Simulation summary

La2YInN (P4/mmm, #123); DFT-LDA; average volume per atom 24.0 Å³/atom
InGaAl4N3P3 (Cm), -1.5% uniaxial strain along [100]; SevenNet-l3i5 (machine-learned potential); lowest ω_opt(Γ) (< 0 if imaginary) 78.91 1/cm
Al6PAs5 (C222, #21), biaxial ε∥ = +0.75%, (001) plane; DD-r2SCANH; theoretical VBM–CBM gap 2.20 eV
AgLiAl2Se4 (I-4); HSE; theoretical VBM–CBM gap 3.12 eV
HfZrCN (I41md, #109); GGA-PBEsol (remark: without LO-TO splitting); highest phonon wavenumber at q = 0 (without LO–TO splitting) 596 1/cm
GeSi3O8 (C2/m, #12); PET-OMAD-S (machine-learned potential); average volume per atom 8.2 Å³/atom
WRuAl (P3112, #151); r²SCAN; mass density 11.86 g/cm^3; mean NN distance 2.675 Å; lattice parameter a 4.731 Å; c 6.759 Å; Ru-site bond length averaged over the 12 nearest neighbours 2.741 Å
Mo2RhIr (Pmmm); GGA-PBEsol; longitudinal wave speed cL in a polycrystal 6.326 km/s; S-wave velocity of the polycrystalline material 3.611 km/s; Debye temperature derived from elastic moduli 491.1 K
Ta2CO (P-3m1, #164); GGA-PBEsol; mass density 14.57 g/cm^3; mean NN distance 2.223 Å; lattice parameter a 2.919 Å; c 12.05 Å; O-site bond length averaged over the 6 nearest neighbours 2.307 Å
BaPdO3 (P63/mmc, #194); rSCAN; theoretical Eg^dir 1.958 eV
Hf3TaN (Pm-3m, #221); r2SCAN+SOC; DOS within ~0.2 eV of EF 0.519 states/eV per atom
TiTa2Si2C5 (P3m1); r²SCAN; lowest ω_opt(Γ) (< 0 if imaginary) 54.22 1/cm
AgBi3S6 (P-1, #2); GGA-PBEsol; lowest ω_opt(Γ) (< 0 if imaginary) 29.46 1/cm
YAl3N4 (I-42m, #121), keeping the YGa3N4 lattice; DD-r2SCANH+SOC; theoretical Eg^dir 4.733 eV
Al5N2PAs2 (R3m, #160); PBE0; theoretical VBM–CBM gap 0.62 eV
Heusler ScCo2Sn, P = 20 GPa; HSE; theoretical VBM–CBM gap 0.00 eV